First-principles data

Calculations on PbAg$_2$GeCl$_6$ (#146) with HISS yield a min. optical phonon freq. at Γ (imag. as negative) of 29.25 cm^-1.
Calculations on Ca2Au2AsSb (P3m1) with PET-MAD-S 1.6 (machine-learned potential) yield a formation energy of -0.93 eV/atom.
Calculations on ordered Ga$_{0.5}$Al$_{1.5}$NP (#35) with GGA-PBEsol yield a DOS within ~0.2 eV of E$_F$ of 0.136 states/eV per atom, a G$_H$ of 61.24 GPa, a VRH Young's modulus of 157.4 GPa, a Hill-averaged Poisson ratio of 0.285, a theoretical Vickers hardness (H$_v$, empirical model) of 9.247 GPa and a polycrystalline longitudinal sound velocity of 7.800 km s⁻¹.
With PBEsol+D3(BJ), we obtain for ordered Hg$_{0.75}$Zn$_{0.25}$S$_{0.5}$Te$_{0.5}$ (#25) (remark: doubtful: it includes the strain energy of another functional's geometry) a formation energy of -0.19 eV/atom.
Calculations on intermetallic LaNi$_3$ZnAl (#10) with r²SCAN yield a mass density of 7.261 g/cm3, a mean nearest-neighbour (NN) spacing of 2.579 Å, a lattice parameter a of 5.055 Å, a b-axis lattice constant of 4.041 Å, a unit-cell edge length c of 5.207 Å and a β angle of the conventional unit cell of 118.9 degrees.
Calculations on Be$_4$CdS$_2$Se$_3$ (#44) (+3% uniaxial strain along [010], other dimensions held) with HSE yield a calculated minimum direct energy gap of 3.116 eV.
Calculations on SnPbSSe (#160) with LDA yield a volume of 25.1 Å³/atom.
With PET-MAD-S 1.6 (machine-learned potential), we obtain for the zirconium selenide Zr$_2$Se (#63) a highest zone-center phonon frequency of the computed cell of 228.7 cm^-1.
Calculations on the rubidium strontium iridium hydride RbSrIrH$_6$ (#216) with HSE yield a calculated E$_g$ of 4.46 eV.
With HSE, we obtain for Ca$_4$N$_2$HI (#166) a bulk modulus K of 54 GPa.
With HSE, we obtain for Mn2SnO4 (Cmmm) a formation energy of -1.74 eV/atom.
With r²SCAN, we obtain for the indium aluminum nitride InAl$_2$N$_3$ (#156) (+2% uniaxial strain along [0001]) a strain energy per atom of 5.396 meV per atom and a uniaxial stress (tension positive) of 7.359 GPa.